Crystal & Space group & System & Theory & Remark & Result \\
\hline
high quartz (SiO$_2$) & - & +2% (11$\bar{2}$0) biaxial strain & r²SCAN+D4 & - & ΔE vs. the undeformed cell 7.057 meV per atom; mean in-plane stress σ$_∥$ (positive = tensile) 4.404 GPa \\
Sb$_2$S$_3$ & - & 2D sheet, biaxial strain ε$_∥$ = -1.5% & MACE-MPA-0 (machine-learned potential) & - & ΔE vs. the undeformed cell 1.782 meV per atom; mean in-plane 2D stress (positive = tensile) -0.457 N/m \\
ZnHgSeTe & Pmm2 & +0.5% biaxial strain in the (100) plane & PBE & - & ΔE vs. the undeformed cell 0.330 meV per atom; mean in-plane stress σ$_∥$ (positive = tensile) 0.394 GPa \\
ordered AlAs$_{0.5}$Sb$_{0.5}$ & R3m & +1.6% (0001) biaxial strain & PBE & - & ΔE vs. the undeformed cell 5.037 meV per atom; mean in-plane stress σ$_∥$ (positive = tensile) 1.865 GPa \\
zinc chloride (ZnCl$_2$) & - & 2D sheet, biaxial strain ε$_∥$ = -1% & revPBE+D3(BJ) & - & ΔE vs. the undeformed cell 1.705 meV per atom; mean in-plane 2D stress (positive = tensile) -0.625 N/m \\
Cd$_4$Hg$_2$SSe$_5$ & P3m1 & under uniaxial strain of +0.5% in the [0001] direction & LDA & - & ΔE vs. the undeformed cell 0.112 meV per atom; uniaxial stress (tension positive) 0.336 GPa \\
ordered Mg$_{0.25}$Zn$_{0.75}$O & R3m & -1% (10$\bar{1}$0) biaxial strain & PET-OMAD-S (machine-learned potential) & - & ΔE vs. the undeformed cell 1.369 meV per atom; mean in-plane stress σ$_∥$ (positive = tensile) -1.824 GPa \\
iron niobium selenide (FeNbSe$_4$) & Cm & +1% biaxial strain parallel to (100), zero out-of-plane strain & PBE+rVV10L & doubtful: it includes the strain energy of another functional's geometry & ΔE vs. the undeformed cell -3.829 meV per atom \\
lutetium lanthanum ruthenium silicide (LuLaRu$_6$Si$_4$) & P6/mmm & -3% (0001) biaxial strain & r2SCAN & doubtful & ΔE vs. the undeformed cell 29.68 meV per atom \\
ordered Hf$_{0.5}$Zr$_{0.5}$WP$_2$ & Pmm2 & -2.25% (010) biaxial strain & CHGNet 0.3.0 (machine-learned potential) & - & ΔE vs. the undeformed cell 8.065 meV per atom; mean in-plane stress σ$_∥$ (positive = tensile) -3.451 GPa \\
W-Mo-Ru-Rh compound W$_2$Mo$_2$Ru$_3$Rh & Pm & [100] axis strained by -3.6%, remaining dimensions unchanged & PET-OMat-S (machine-learned potential) & - & ΔE vs. the undeformed cell 25.48 meV per atom; uniaxial stress (tension positive) -15.98 GPa \\
ordered SnS$_{0.25}$Se$_{0.5}$Te$_{0.25}$ & Pmmm & shear strain of +2.25% between the [001] and [010] directions & SevenNet-0 (machine-learned potential) & - & ΔE vs. the undeformed cell -0.187 meV per atom; τ$_{shear}$ 0.039 GPa \\
Hg2STe & P3m1 & +1% biaxial strain in the (0001) plane & r2SCAN & - & ΔE vs. the undeformed cell 1.407 meV per atom; mean in-plane stress σ$_∥$ (positive = tensile) 0.744 GPa \\
ordered AlP$_{0.5}$As$_{0.25}$Sb$_{0.25}$ & P$\bar{4}$2m & under uniaxial strain of -3.6% in the [110] direction & r2SCAN & - & ΔE vs. the undeformed cell 11.80 meV per atom; uniaxial stress (tension positive) -4.566 GPa \\
YScO3 & P63/mmc & +3% biaxial strain in the (0001) plane & PBE & - & ΔE vs. the undeformed cell 18.98 meV per atom; mean in-plane stress σ$_∥$ (positive = tensile) 7.082 GPa \\
ordered Ge$_{0.5}$Si$_{2.5}$N$_4$ & Pm & -1.6% (010) biaxial strain & GFN1-xTB (tight binding) & - & ΔE vs. the undeformed cell 7.219 meV per atom; mean in-plane stress σ$_∥$ (positive = tensile) -6.333 GPa \\
Ruddlesden-Popper La$_2$CoO$_4$ & I4/mmm & +2% biaxial strain parallel to (110), zero out-of-plane strain & MACE-MPA-0 (machine-learned potential) & - & ΔE vs. the undeformed cell 10.42 meV per atom; mean in-plane stress σ$_∥$ (positive = tensile) 5.808 GPa \\
lead bromide (PbBr$_2$) & Cmce & +3% (001) biaxial strain & LDA & - & ΔE vs. the undeformed cell 5.685 meV per atom; mean in-plane stress σ$_∥$ (positive = tensile) 0.891 GPa \\
ordered Cd$_{0.5}$Zn$_{0.5}$S & P3m1 & under uniaxial strain of -0.75% in the [1$\bar{1}$00] direction & Stillinger-Weber (force field) & - & ΔE vs. the undeformed cell 0.433 meV per atom; uniaxial stress (tension positive) -0.831 GPa \\
Ga$_5$AlP$_3$As$_3$ & Pmm2 & [001] axis strained by +2%, remaining dimensions unchanged & GFN1-xTB (tight binding) & - & ΔE vs. the undeformed cell 2.668 meV per atom; uniaxial stress (tension positive) 1.843 GPa \\
ordered Sn$_{1.5}$Ge$_{1.5}$N$_4$ & Pm & +3% (001) biaxial strain & PET-MAD-S 1.6 (machine-learned potential) & - & ΔE vs. the undeformed cell 16.32 meV per atom; mean in-plane stress σ$_∥$ (positive = tensile) 5.950 GPa \\
wurtzite ZnSe & P6$_3$mc & +1.5% (0001) biaxial strain & PET-MAD-S 1.6 (machine-learned potential) & - & ΔE vs. the undeformed cell 3.848 meV per atom; mean in-plane stress σ$_∥$ (positive = tensile) 1.776 GPa \\
Ag-Cu-Au-Sn compound AgCuAu$_2$Sn$_2$ & Immm & +1% (010) biaxial strain & PBE & doubtful & ΔE vs. the undeformed cell 0.958 meV per atom \\
MoO2 & - & sheet, +1% biaxial strain in its plane & RPBE & - & ΔE vs. the undeformed cell 4.094 meV per atom; mean in-plane 2D stress (positive = tensile) 2.911 N/m \\